{"formula": "amorphous SiO2 with 4.1 OH per nm²", "case": "reaction O-H* + SiMe2(NMe2)2 → O-SiMe2(NMe2)* + HNMe2 (SiMe2(NMe2)2 = bis(dimethylamino)dimethylsilane), 1.45 nm² cell", "xc": "ωB97M-V//r2SCAN+rVV10", "remark": "r2SCAN+rVV10 missed its lab check on barriers; one patch of a glass that a learned potential made; the slab has a lower form", "activation barrier (from the adsorbed state) [eV]": 0.35, "transition-state energy (relative to the separated reactants) [eV]": -0.86}
{"formula": "Si(001)-2x1:H", "case": "reaction Ge2H6(g) + H* → GeH3* + GeH4(g) (exchange with a surface group; the molecule's Ge atom gives one of its own H atoms to the leaving group, and takes the surface's) at a surface Ge atom next to Si, 2.36 nm² surface cell", "xc": "rev-vdW-DF2//r2SCAN+rVV10", "remark": "not checked against measurements", "activation barrier (from the adsorbed state) [eV]": 1.43, "transition-state energy (relative to the separated reactants) [eV]": 1.09, "reverse barrier (from the adsorbed products) [eV]": 1.59, "overall barrier (largest rise from any state to a later one, desorption included) [eV]": 1.43}
{"formula": "Si(100) 2×1 with both atoms of every dimer bearing one Cl", "case": "etch step (*Ge)SiCl3 → *GeCl + SiCl2(g) (SiCl2 leaving; once the site has reacted with 2 Cl2; Ge in place of two of the site's Si neighbours), 1.18 nm² surface cell", "xc": "ωB97M-V//r2SCAN+rVV10", "remark": "r2SCAN+rVV10 missed its lab check on barriers; includes the strain of a crowded layer", "activation barrier [eV]": 1.40, "reverse barrier (from the adsorbed products) [eV]": 0.31, "overall barrier (largest rise from any state to a later one, desorption included) [eV]": 1.40}
{"formula": "clean TiN(100)", "case": "reaction Si(nBu)(OH)3 → C4H11O3Si* + H* (by O-H scission, with the H going to the surface's N; Si(nBu)(OH)3 = butyltrihydroxysilane), 1.16 nm² supercell", "xc": "r2SCAN+rVV10", "remark": "this method missed its lab check on barriers", "activation barrier (from the adsorbed state) [eV]": 0.63, "transition-state energy (relative to the separated reactants) [eV]": -1.55}
{"formula": "α-AlF3(01-12) at its sixfold site", "case": "ligand transfer F* + SiCl4 → Cl* + SiFCl3, which hands Cl to a top Al atom (originally bonded to 6 F), 1.92 nm² cell", "xc": "RPBE//r2SCAN+rVV10", "remark": "r2SCAN+rVV10 missed its lab check on barriers; a higher saddle may lie on the way; the barrier may be largely the molecule's release from another site; the saddle may be that of another motion", "activation barrier (from the adsorbed state) [eV]": 0.59, "transition-state energy (relative to the separated reactants) [eV]": 0.98, "reverse barrier (from the adsorbed products) [eV]": 0.96, "overall barrier (largest rise from any state to a later one, desorption included) [eV]": 0.99}
{"formula": "bare Co(0001)", "case": "reaction MoCl4* → MoCl3* + Cl* (further dissociation; following MoCl5 → MoCl4* + Cl*; the grafted Mo is bonded to seven Co of the surface), 0.84 nm² cell", "xc": "rev-vdW-DF2//r2SCAN+rVV10", "remark": "not checked against measurements; its electronic state is in doubt", "activation barrier [eV]": 0.22, "reverse barrier [eV]": -0.03, "overall barrier (largest rise from any state to a later one) [eV]": 0.25}
{"formula": "clean Cu(110)", "case": "reaction aniline → NHPh* + H* (by N-H scission), 1.08 nm² supercell", "xc": "optB88-vdW//r2SCAN+rVV10", "remark": "r2SCAN+rVV10 missed its lab check on barriers", "activation barrier (from the adsorbed state) [eV]": 1.33, "transition-state energy (relative to the separated reactants) [eV]": 0.10}
{"formula": "amorphous Al2O3 with 7.2 OH per nm²", "case": "reaction [C4H12NSi]* + Mo(PhEt)2 → [C4H12NSi]Mo(PhEt)* + PhEt (Mo(PhEt)2 = bis(ethylbenzene)molybdenum) at a full inhibitor layer of bis(dimethylamino)dimethylsilane (bound by SiMe2(NMe2)2 + H* → SiC4H12N* + C2H7N; 1.8 per nm²), less one molecule per cell,, 1.11 nm² cell", "xc": "HSE06-D3(BJ)//r2SCAN+rVV10", "remark": "not checked against measurements; crowded by its periodic images; from a constrained structure, not a true saddle; one patch of a glass that a learned potential made; the slab has a lower form", "activation barrier (from the adsorbed state) [eV]": 3.34}
{"formula": "a-Si3N4 with 4.3 NH2/nm² and 4.3 NH/nm²", "case": "reaction N-H* + Ta(NtBu)(NMe2)3 → N-Ta(NtBu)(NMe2)2* + HNMe2 (Ta(NtBu)(NMe2)3 = (tert-butylimido)tris(dimethylamido)tantalum), 1.16 nm² supercell", "xc": "HSE06-D3(BJ)//r2SCAN+rVV10", "remark": "r2SCAN+rVV10 missed its lab check on barriers; crowded by its periodic images; its edge-sharing tetrahedra may be unusually reactive; one patch of a glass that a learned potential made; the slab has a lower form", "activation barrier (from the adsorbed state) [eV]": 0.57, "transition-state energy (relative to the separated reactants) [eV]": -0.72}
{"formula": "bare Ru(0001)", "case": "reaction NiCp2 → Ni(C5H5)* + C5H5* (NiCp2 = bis(cyclopentadienyl)nickel), 1.01 nm² cell", "xc": "RPBE//r2SCAN+rVV10", "remark": "r2SCAN+rVV10 missed its lab check on barriers; a higher saddle may lie on the way; crowded by its periodic images; the adsorbed molecule has a nearly broken bond", "activation barrier (from the adsorbed state) [eV]": 0.26}
{"formula": "hydroxylated (111) surface of bixbyite-type In2O3, bearing 3.4 bridging OH groups per square nanometre", "case": "reaction O-H* + O-GaMe2* → (O)2GaMe* + CH4 (later ligand exchange; following O-H* + GaMe3 → O-GaMe2* + CH4; the grafted Ga is bonded to one O and one OH of the surface), 1.78 nm² surface cell", "xc": "RPBE//r2SCAN+rVV10", "remark": "r2SCAN+rVV10 missed its lab check on barriers; a lower path may exist; may be largely strain", "activation barrier [eV]": 1.39, "reverse barrier (from the adsorbed products) [eV]": 0.83}
{"formula": "otherwise hydrogen-covered GaN(0001) surface", "case": "reaction GaH(g) + NH2* → NH(GaH2)* (insertion in a surface bond) at a surface Ga atom, H coverage of 3/4 monolayer, adjacent Ga-H group, surface supercell of 1.05 nm²", "xc": "rev-vdW-DF2//r2SCAN+rVV10", "remark": "not checked against measurements; the surface rearranged as it relaxed", "activation barrier (from the adsorbed state) [eV]": 2.56, "transition-state energy (relative to the separated reactants) [eV]": -0.08, "reverse barrier [eV]": 1.64}
{"formula": "amorphous MoO3 slab with a surface OH density of 4.1 per nm², modeling the native oxide on molybdenum", "case": "reaction MoOCl4 → MoOCl3* + Cl*, 1.46 nm² supercell", "xc": "rev-vdW-DF2//r2SCAN+rVV10", "remark": "r2SCAN+rVV10 missed its lab check on barriers; from a constrained structure, not a true saddle; one patch of a glass that a learned potential made", "activation barrier (from the adsorbed state) [eV]": 0.58, "transition-state energy (relative to the separated reactants) [eV]": -0.20}
{"formula": "adsorbate-free NiSi(010) (space group Pnma, shortest lattice parameter b)", "case": "etch step NF3(g) → F (on 1 Si) + NF2 (on 1 Si) (NF3 breaking its N-F bond), 1.13 nm² surface cell", "xc": "rev-vdW-DF2//r2SCAN+rVV10", "remark": "not checked against measurements; the surface is metastable, as it has a lower form", "activation barrier (from the adsorbed state) [eV]": 0.00, "transition-state energy (relative to the separated reactants) [eV]": -0.26, "reverse barrier [eV]": 3.99, "overall barrier (largest rise from any state to a later one) [eV]": 0.00}
{"formula": "(110) surface of tungsten carrying 3.5 F per nm² on the terrace", "case": "etch step *WF3 + *F → WF4(g) (the W is an adatom, and takes F from the terrace), 1.13 nm² surface cell", "xc": "rev-vdW-DF2//r2SCAN+rVV10", "remark": "not checked against measurements", "activation barrier [eV]": 0.94, "reverse barrier (from the adsorbed products) [eV]": 0.73}
{"formula": "clean Si–Co–Si-terminated CoSi2(111)", "case": "etch step CH3Cl(g) → CH3 (on 1 Si) + Cl (on 1 Si) (CH3Cl breaking its C-Cl bond), 1.10 nm² surface cell", "xc": "RPBE//r2SCAN+rVV10", "remark": "not checked against measurements; a structure isn't fully relaxed; its electronic state is in doubt", "activation barrier (from the adsorbed state) [eV]": 1.13, "transition-state energy (relative to the separated reactants) [eV]": 1.38, "reverse barrier [eV]": 2.38, "overall barrier (largest rise from any state to a later one) [eV]": 1.38}
{"formula": "(0001) surface of titanium carrying 0.8 I per nm² on the terrace", "case": "etch step *TiI + *I → TiI2(g) (the Ti is an adatom, and takes I from the terrace), 1.19 nm² surface cell", "xc": "RPBE//r2SCAN+rVV10", "remark": "not checked against measurements; its electronic state is in doubt; r2SCAN+rVV10's magnetism here may be an artefact; the saddle may be that of another motion", "activation barrier [eV]": 0.09, "reverse barrier (from the adsorbed products) [eV]": 0.09}
{"formula": "OH-terminated 4H-SiC(0001) (one OH per surface Si atom)", "case": "reaction Mo(CO)6 → Mo(CO)5* + CO, 0.98 nm² supercell", "xc": "ωB97M-V//r2SCAN+rVV10", "remark": "r2SCAN+rVV10 missed its lab check on barriers; on the hexagonally stacked one of this polytype's two terraces", "activation barrier (from the adsorbed state) [eV]": 1.36, "transition-state energy (relative to the separated reactants) [eV]": 0.91}
{"formula": "otherwise H-covered Ge(001)-2×1", "case": "reaction PH3(g) → PH2* + H* (dissociative adsorption) at the two atoms of one dimer (bare Ge and bare Ge), 2.56 nm² cell", "xc": "r2SCAN+rVV10", "remark": "this method missed its lab check on barriers", "activation barrier (from the adsorbed state) [eV]": 0.76, "transition-state energy (relative to the separated reactants) [eV]": -0.20, "reverse barrier [eV]": 1.53}
{"formula": "(110) surface of molybdenum carrying 0.9 F per nm² on the terrace", "case": "etch step *MoF + *F → MoF2(g) (the Mo is an adatom, and takes F from the terrace), 1.12 nm² surface cell", "xc": "r2SCAN+rVV10", "remark": "not checked against measurements; a higher saddle may lie on the way", "activation barrier [eV]": 0.67, "reverse barrier (from the adsorbed products) [eV]": 0.24}
{"formula": "amorphous HfO2 with 6.7 OH per nm² plus the O-MoO2Cl* groups left by O-H* + MoO2Cl2 → O-MoO2Cl* + HCl", "case": "reaction MoO2Cl* + H2 → MoHOCl(OH)*, 1.19 nm² supercell", "xc": "rev-vdW-DF2//r2SCAN+rVV10", "remark": "not checked against measurements; a lower path may exist; one patch of a glass that a learned potential made", "activation barrier (from the adsorbed state) [eV]": 1.42, "transition-state energy (relative to the separated reactants) [eV]": 1.32}
{"formula": "AlN(0001), with three F for every four top Al atoms", "case": "etch step *AlF + HF(g) → *AlF-F + H (on 1 N) (HF splitting its H-F bond), initial N–Al bond lengths of 1.91, 1.91, 1.91 and 1.91 Å for one N at the site, 1.00 nm² cell", "xc": "rev-vdW-DF2//r2SCAN+rVV10", "remark": "not checked against measurements; a higher saddle may lie on the way; the polar slab has an unscreened field; the saddle covers only a later part of the step", "activation barrier (from the adsorbed state) [eV]": 1.15, "transition-state energy (relative to the separated reactants) [eV]": -0.15}
{"formula": "OH-covered Cu2O(100) (5.6 bridging OH per nm²), a model for native Cu oxide", "case": "reaction Ru(EtCp)(NC4H4) → Ru(NC4H4)* + EtCp* (Ru(EtCp)(NC4H4) = (ethylcyclopentadienyl)(pyrrolyl)ruthenium), 1.43 nm² supercell", "xc": "HSE06-D3(BJ)//r2SCAN+rVV10", "remark": "r2SCAN+rVV10 missed its lab check on barriers", "activation barrier (from the adsorbed state) [eV]": 3.83, "transition-state energy (relative to the separated reactants) [eV]": 2.55}
{"formula": "hydroxylated m-ZrO2(-111) with 4.5 bridging OH/nm²", "case": "reaction MoCp2H2 → MoH(C5H5)2* + H* (MoCp2H2 = bis(cyclopentadienyl)dihydridomolybdenum), 1.33 nm² supercell", "xc": "optB88-vdW//r2SCAN+rVV10", "remark": "r2SCAN+rVV10 missed its lab check on barriers; includes a rearrangement of the surface", "activation barrier (from the adsorbed state) [eV]": 2.25}